Simulation summary

Q: What does PET-MAD (a learned potential) give for Si hopping along O-Si⁴⁺-O at a Si(111)/SiO2 interface, model A (around 29: Si-O-Si 148° and 131°) at +5.0% strain?
A: The formation energy with respect to the atom in crystalline silicon is 1.96 eV and the migration barrier Em is 2.82 eV.

Q: What does PET-MAD (a learned potential) give for the C jump along the Si(0)-Si(+1)-O linkage (entry 50, Si-Si distance 2.33 Å, Si-O-Si angle 149°) in model D of the Si(110)-SiO₂ interface?
A: The formation energy with respect to the atom in crystalline silicon is -0.0501 eV and the migration barrier Em is 3.88 eV.

Task: estimate the PET-MAD (a learned potential) result for the As jump along Si⁰–Si³⁺–O at Si(001)/SiO₂ with interface roughness (entry 1, d_Si–Si = 2.35 Å, θ_Si–O–Si = 115°).
Answer: formation energy with respect to the atom in crystalline silicon 2.03 eV and site energy difference (final site minus initial site) 2.98 eV

Q: What does r2SCAN (CP2K, on a learned potential's structure) give for an elementary phosphorus jump along O–Si⁴⁺–O in the amorphous SiO₂ network (model A, around site 130, intertetrahedral Si–O–Si angles 156° and 130°)?
A: The formation energy with respect to the atom in crystalline silicon is 3.41 eV and the site energy difference (final site minus initial site) is 1.76 eV.

Q: What does PET-MAD (a learned potential) give for Ge hopping along Ge(for Si³⁺)-O-Si⁴⁺ at a Si(110)/SiO2 interface, model A (across 7: Si-O-Si 134°) at -0.1% strain?
A: The formation energy with respect to the atom in crystalline silicon is 2.00 eV and the site energy difference (final site minus initial site) is 1.49 eV.

Task: estimate the PET-MAD (a learned potential) result for Ge hopping along O-Si⁴⁺-Se(for O) at a Si(110)/SiO2 interface, model D (around 12: Si-O-Si 128° and 127°).
Answer: formation energy with respect to the atom in crystalline silicon 3.56 eV and site energy difference (final site minus initial site) -0.658 eV

Q: What does HSE06 give for S hopping along Si⁰-Si³⁺-O at a Si(111)/SiO2 interface, model E (entry 33: Si-Si 2.43 Å, Si-O-Si 131°)?
A: The formation energy with respect to the atom in crystalline silicon is -2.90 eV, the site energy difference (final site minus initial site) is 3.87 eV and the migration barrier Em is 4.58 eV.

Task: estimate the PET-MAD (a learned potential) result for the Pt diffusion hop along Si⁴⁺–O–Si⁴⁺ in a-SiO₂ (model F, site 16, ∠Si–O–Si = 126°).
Answer: formation energy with respect to the atom in crystalline silicon 4.46 eV and site energy difference (final site minus initial site) -0.793 eV

Task: estimate the PET-MAD (a learned potential) result for the P diffusion step at the (001) Si/SiO₂ boundary (structure B, path Si³⁺→O→Ge-substituted Si³⁺ site, across #6, Si-O-Si = 137°).
Answer: formation energy with respect to the atom in crystalline silicon 4.42 eV and site energy difference (final site minus initial site) -0.145 eV

Q: What does r2SCAN (VASP, relaxed, arrangements: 3) give for aluminum diffusion via Si⁰–Si²⁺–O in Si(001)/SiO₂ interface model A (entry 54, d(Si–Si) = 2.40 Å, ∠Si–O–Si = 148°)?
A: The formation energy with respect to the atom in crystalline silicon is 2.89 eV and the site energy difference (final site minus initial site) is -1.70 eV.

Q: What does PET-MAD (a learned potential) give for the O-Si(IV)-O hopping route for cesium at the Si(111)/SiO₂ boundary strained to -2.4% (structure A, around site #5, 124° and 117° Si-O-Si angles)?
A: The formation energy with respect to the atom in crystalline silicon is -3.89 eV and the site energy difference (final site minus initial site) is -1.98 eV.

Q: What does PET-MAD (a learned potential) give for C hopping along Si⁰-Si³⁺-NH(for O) at a Si(110)/SiO2 interface, model D (entry 28: Si-Si 2.34 Å, Si-O-Si 139°)?
A: The formation energy with respect to the atom in crystalline silicon is 0.769 eV and the site energy difference (final site minus initial site) is 2.65 eV.